- H4CrO2Br2 (C2/m): HSE06 (remark: doubtful: it relaxed to a cell whose proportions differ from the given one's by over 8%) energy of formation -1.15 eV per atom